At the HSE06, on the structure from r²SCAN, of the electrons alone, at long wavelengths level, sodium antimonite (#15) shows a HSE06 birefringence of 0.210 and an index of refraction calculated with HSE06 of 1.977.

According to r2SCAN meta-GGA, PtCd3 (#139) has a computed energy band gap of 0.00 eV.

According to the Wannier-Mott model (on r²SCAN's masses and permittivity), antimony selenoiodide (#62) has an exciton Bohr radius (Wannier-Mott model) of 23.2 Å and an excitonic binding energy EB from the Mott–Wannier model of 0.029 eV.

At the r2SCAN meta-GGA level, LiRh2Sn (#225) shows an electron-phonon resistivity at 300 K of 3.9 micro-ohm cm.

At the DD-r²SCANH level, InOOH-type scandium oxyhydroxide shows a computed energy band gap of 7.54 eV.

At the r2SCAN meta-GGA level, Mg5CuAg3 (#162) shows a lowest plasma energy ħω_p over all polarisations of 6.81 eV and a second-highest principal plasma energy divided by the highest of 1.

According to r²SCAN+rVV10, Cs2Mg4In2P3 (#139) has a bulk modulus B of 28 GPa, a shear modulus μ of 8 GPa and a Young modulus of 23 GPa.

At the r²SCAN+rVV10 level, Na3VOS3 (#36) shows a density ρ of 2.34 g/cm³, a decomposition energy (negative if stable) of -24 meV per atom and a cohesive energy of 4.12 eV atom⁻¹.